Calculations on Sb5Ga2P6As (R3m) with SevenNet-l3i5 (machine-learned potential) (remark: without LO-TO splitting) yield a top zone-centre optical mode of 364 cm^-1.
Calculations on ordered Ga0.5Al0.5Se (I4/mcm) with LDA yield a cell volume per atom of 21.5 Å3/atom.
With LDA, we obtain for Zr2TaTe6 (C2/m) a density of states within about 0.2 eV of the Fermi energy of 0.481 states/eV per atom.
Calculations on lanthanum monoantimonide (LaSb) (P4/mmm) with HSE06 (remark: doubtful: it includes the strain energy of another functional's geometry) yield an energy difference ΔE with respect to the Pm-3m phase of -40.57 meV atom⁻¹.
Calculations on ordered Al0.5Ga0.5Te (Cm) (+1.5% biaxial strain in the (001) plane) with LDA (remark: doubtful) yield an average electron effective mass of 0.27 m₀.
Calculations on ordered Si2.5Ge0.5Sb4 (Cc) with GGA-PBEsol yield an avg. NN distance at the Sb site (3 neighbors) of 2.657 Å.
Calculations on ordered Cd0.75Hg0.25S (Pm-3m) with HSE06 yield a cell volume per atom of 20.5 Å3/atom.
Calculations on Al2ScLaO6 (P4/mmm) (at 6 GPa) with GGA-PBEsol yield a cell volume per atom of 9.8 Å3/atom.
With GGA-PBEsol, we obtain for Pb3Au12Sb (Fmm2) a cell volume per atom of 20.2 Å3/atom.
Calculations on Pd9Cr2Zr (P4/mmm) with PET-OMat-S (machine-learned potential) (remark: without LO-TO splitting) yield a top zone-centre optical mode of 205 cm^-1.
Calculations on MnTl2FCl3 (Immm) with HSE06 (remark: not the ground state) yield a cell volume per atom of 25.8 Å3/atom.
Calculations on cubic strontium titanium oxide (+1.5% shear strain between [001] and [110]) with HSE06+BSE yield a reflectance at 589 nm of 18.98 % and an optical constant n at 589 nm of 2.544. Experiment gives unstrained SrTiO3 (cubic, Pm-3m) a refractive index of 2.41 (mean index).
Calculations on CoRh7 (Fm-3m) with GGA-PBEsol (remark: not the ground state) yield a mass per unit volume of 12.22 g/cm³, a mean distance to the closest neighbouring atom of 2.655 Å, a cell parameter a of 7.509 Å and an avg. NN distance at the Rh site (12 neighbors) of 2.655 Å.
With PBEsol+U, we obtain for NpCs2Cl6 (Fm-3m) a highest spin magnetic moment among all atomic sites of 3.316 μ_B.
With mTASK, we obtain for TiRb2BrCl5 (I4mm) a theoretical min. direct gap of 2.977 eV.
With GGA-PBEsol, we obtain for Mo2Ti4NbTa (P-4m2) a density of states within about 0.2 eV of the Fermi energy of 1.789 states/eV per atom.
Calculations on C2H6Te6 (P21/c) with r2SCAN+D3(BJ) yield an enthalpy of formation of 0.45 eV/atom.
With mTASK, we obtain for cotunnite (PbCl2) (Pnma) (+0.75% shear strain between [010] and [100]) an average electron effective mass of 0.89 m₀.
With HSE06, we obtain for Ti3SiB (Cmcm) a density of states within about 0.2 eV of the Fermi energy of 0.482 states/eV per atom.
Calculations on MgTl2SiTeSe3 (Cm) with GGA-PBEsol yield a cell parameter a of 6.596 Å, a b-axis lattice constant of 11.57 Å, a unit-cell parameter c of 6.426 Å, a mass per unit volume of 6.394 g/cm³, a mean distance to the closest neighbouring atom of 2.598 Å and a β (conventional cell) of 119.0 deg.
Calculations on In2YAgI6 (R3) (on the lattice of KYIn2I6) with r²SCAN yield an average electron effective mass of 2.16 m₀.
Calculations on Zn4Cd2S5Te (P3) with GGA-PBEsol yield an average electron effective mass of 0.14 m₀.
With r²SCAN, we obtain for VHf6Sb2 (P-62m) (at 6 GPa) a theoretical bandgap energy of 0.00 eV.
With r²SCAN, we obtain for In2GaP2As (Immm) an enthalpy of formation of -0.06 eV/atom.